DFT results

Q: What does r2SCAN0 give for LiCaF3 (space group C222_1)?
A: The calculated minimum direct energy gap is 10.82 eV, the ρ is 2.94 g/cm³ and the energy above the convex hull of competing phases is 80 meV per atom.

Q: What does r2SCAN meta-GGA give for LiLa2HO3 (space group Immm)?
A: The calculated minimum direct energy gap is 3.12 eV.

Q: What does HSE06 hybrid DFT give for Ti2IBr3 (space group Pmn21)?
A: The calculated minimum direct energy gap is 2.59 eV.

Task: estimate the HSE06 hybrid DFT result for ordered In0.75Ga0.25Br (space group Cmcm).
Answer: calculated minimum direct energy gap 1.60 eV

Q: What does HSE06 hybrid DFT give for KCl3 (space group Pccm)?
A: The calculated minimum direct energy gap is 3.13 eV.

Q: What does HSE06 hybrid DFT give for CaYO2(NO2) (space group Cm)?
A: The calculated minimum direct energy gap is 4.02 eV and the energy above the convex hull of competing phases is 122 meV per atom.

Task: estimate the HSE06 hybrid DFT result for Li2SiO3 (space group P3_1).
Answer: calculated minimum direct energy gap 7.26 eV

Q: What does r2SCAN meta-GGA give for Ag3VO4 (space group P-1) (without spin polarization)?
A: The calculated minimum direct energy gap is 1.74 eV.

Q: What does HSE06 hybrid DFT give for InCl (space group Fm-3m)?
A: The calculated minimum direct energy gap is 1.85 eV.

Q: What does HSE06 hybrid DFT give for BaSO3 (space group P2_1/m)?
A: The calculated minimum direct energy gap is 5.90 eV, the ρ is 4.36 g/cm³ and the energy above the convex hull of competing phases is 92 meV per atom.
Measurements on BaSO3 (P21/m) find a density of 4.44 g/cm³.

Q: What does HSE06 hybrid DFT give for Lu2CuPS2 (space group R3m)?
A: The calculated minimum direct energy gap is 2.29 eV.

Q: What does DFT (PBE) give for RbCuF4 (space group I4/mcm)?
A: The calculated minimum direct energy gap is 1.55 eV.